Calculated properties

formula & method & result \\
\hline
carbon interstitial embedded in the layer of an unsupported 2H-WSe2 monolayer & dielectric-dependent range-separated hybrid r2SCAN & most stable charge with Fermi level in mid gap 0.00 e; highest stable charge 1 e; lowest stable charge 0.00 e \\
Mn on W's site beside an adatom of H in free-standing monolayer 2H-WS2 & rev-vdW-DF2 & most stable charge with Fermi level in mid gap 0.00 e \\
Pd adsorbed on free-standing single-layer 2H-MoS2 & r2SCAN+rVV10 & most stable charge with Fermi level in mid gap 0.00 e \\